Calculated properties

At the HSE06 level, near-interface V_O, monoclinic HfO2(001) on amorphous SiO2 (a-SiO2 side, 4.8 Å from interface 1, site with 2 Si nearest neighbors) (remark: one site in one model; this method missed its lab check) shows a trap level Et(+2/0) above EV of monoclinic HfO2 of 1.49 eV, an energy of the monoclinic HfO2 CBM above the (+2/0) defect transition level of 4.19 eV, an ε(+2/0) − E_VBM, a-SiO2 of 2.04 eV and an energy from the +2/0 transition level up to the amorphous SiO2 CBM of 5.43 eV.